[HSE06 ΔSCF] amorphous InGaZnO4 capped with amorphous SiO2, O atom (bonded to 2 Si at 1.63 to 1.66 Å with an angle of 131°; 1.5 Å from the defect's centre; 5.4 Å into the amorphous SiO2 from the interface) at interstitial H (charge +1; 4.1 Å into the amorphous SiO2 from the interface) in a stack (remark: atoms' shifts narrowly missed their lab check; one small model of the interface; includes this model's interface dipole): O 1s CLS vs. mean BE inside defect-free a-InGaZnO4 = 3.09 eV
[LAK ΔSCF on r2SCAN geometries] non-crystalline Ga2O3, O atom (neighbours Ga at 1.81 Å (which has 4 O), Ga at 1.86 Å (5 O), Ga at 2.15 Å (5 O)), defect-free, quenched sample 6 (remark: not checked against measurements; a learned potential made the glass): O 1s core-level binding energy shift relative to the O average in the defect-free film = -0.66 eV
[HSE06 ΔSCF on r2SCAN geometries] hafnon (hafnium(IV) silicate), lanthanum substitutional on hafnium complexed with a titanium substitutional on hafnium (LaHf–TiHf), charge -1, atom: O with 1 Si at 1.58 Å, 1 Hf at 1.98 Å and 1 Ti at 2.69 Å, 2.7 Å from the defect (remark: such values missed their lab check): O 1s core-level shift relative to the perfect crystal = -0.94 eV
[PBEsol ΔSCF on r2SCAN geometries] m-hafnium(IV) oxide, tantalum substitutional on hafnium complexed with interstitial nitrogen (Ta_Hf–N_i), charge 0, on the O site with 3 Hf at 2.04 to 2.14 Å, atom: O with 1 N at 1.49 Å, 1 Ta at 2.02 Å and 2 Hf at 2.18 to 2.67 Å, part of the defect (remark: such values missed their lab check): O 1s BE shift referenced to the mean over O sites in the pristine host = 1.41 eV
[PBEsol ΔSCF on HSE06 geometries] HfO2/SiO2 on Si(001), O atom (bonded to 4 Hf at 2.10 to 2.50 Å; 5.2 Å from the defect's centre; 3.1 Å into the amorphous HfO2 from the SiO2/HfO2 interface nearest the channel's upper face) at an O vacancy (charge 0; 4.5 Å into the amorphous HfO2 from the SiO2/HfO2 interface nearest the channel's upper face) in a stack (remark: atoms' shifts narrowly missed their lab check; one small model of the interface; without the defect, a final state kept from drawing electrons into an empty level; a final state kept from drawing electrons into an empty level): ΔBE (O 1s, same atom, with defect minus without) = 0.04 eV, initial-state contribution to the O 1s core-level shift relative to the same atom without the defect = 0.04 eV, final-state term of ΔE_B(O 1s) relative to the same atom in the defect-free model = 0.00 eV
[HSE06 ΔSCF on r2SCAN+rVV10 geometries] bare (110) face of InP, O atom (in O3Ru; bonded to Ru, and to P and In of the surface) of reacted RuO4 (split into O3Ru (on In and P) and O (on In and P)), coverage 0.68 per nm² (remark: not checked against measurements; other products may be lower): O 1s binding energy shift relative to O bonded to Ru in gas-phase RuO4 = -2.92 eV
[r2SCAN ΔSCF] a-In-Zn-O (cation ratio In:Zn = 1:2), O atom (neighbours Zn at 1.95 Å (which has 4 O), Zn at 1.98 Å (4 O), In at 2.09 Å (5 O), In at 2.21 Å (5 O)), defect-free, quenched sample 3 (remark: not checked against measurements; a learned potential made the glass): O 1s core-level binding energy shift relative to the O average in the defect-free film = 0.08 eV
[HSE06 ΔSCF] amorphous InGaZn4O7 capped with amorphous Al2O3, O atom (bonded to 3 Al at 1.88 to 1.95 Å and 1 Zn at 2.22 Å; 5.1 Å from the defect's centre; 0.6 Å into the amorphous Al2O3 from the interface) at an O vacancy (charge 0; 1.0 Å into the amorphous InGaZn4O7 from the interface) in a stack (remark: atoms' shifts narrowly missed their lab check; one small model of the interface; includes a wider rearrangement of the stack; atoms move off their sites): O 1s CLS vs. mean BE inside defect-free a-Al2O3 = 1.56 eV
[r2SCAN ΔSCF] amorphous In-Ga-Zn oxide (In:Ga:Zn = 1:4:1), O atom (neighbours Ga at 1.86 Å (which has 5 O), Zn at 1.96 Å (4 O), Ga at 1.98 Å (5 O), Ga at 2.22 Å (4 O); 2.44 Å from the defect) at interstitial H (charge -1; as H on metal; nearest metals Ga at 1.6 Å, Zn at 2.4 Å, Ga at 2.8 Å, Zn at 2.9 Å and Ga at 3.0 Å) (remark: not checked against measurements; a learned potential made the glass; usually not the lowest form at this charge; without the cell's charged background, about 0.2 eV higher per unit of positive charge): O 1s core-level binding energy shift relative to the O average in the defect-free film = 0.02 eV
[LAK ΔSCF on r2SCAN geometries] a-In-Ga-O (cation ratio In:Ga = 2:1), O atom (neighbours Ga at 2.00 Å (which has 4 O), Ga at 2.01 Å (6 O), In at 2.18 Å (5 O), In at 2.22 Å (5 O); 2.34 Å from the defect) at interstitial H (charge -1; as H on metal; nearest metals Ga at 1.8 Å, In at 1.9 Å, Ga at 2.5 Å, Ga at 2.9 Å and Ga at 3.1 Å) (remark: not checked against measurements; a learned potential made the glass; usually not the lowest form at this charge; without the cell's charged background, about 0.2 eV higher per unit of positive charge): O 1s core-level binding energy shift relative to the O average in the defect-free film = -0.24 eV
[r2SCAN ΔSCF on HSE06 geometries] nitrided SiO2 layer on (001)-oriented Si, added O atom (bonded to 1 H at 0.96 Å and 1 Si at 1.61 Å with an angle of 123°; 5.0 Å into the amorphous SiO2 from the interface) at a Si dangling bond (backed by three O) with added OH (charge 0; 5.4 Å into the amorphous SiO2 from the interface) in a stack (remark: atoms' shifts narrowly missed their lab check; one small model of the interface): O 1s CLS vs. mean BE inside defect-free a-SiO2 = -0.11 eV
[HSE06 ΔSCF on r2SCAN+rVV10 geometries] clean (0001) surface of β-Si3N4, O atom (bonded to H and C; donating an H bond to N) of intact adsorbed HCOOH, coverage 0.67 per nm² (remark: not checked against measurements; the surface is metastable, as it has a lower form; at best metastable, as a reacted form is lower): binding-energy shift ΔE_b of the O 1s photoemission peak, taking O attached to both H and C in gas-phase HCOOH as zero = -2.79 eV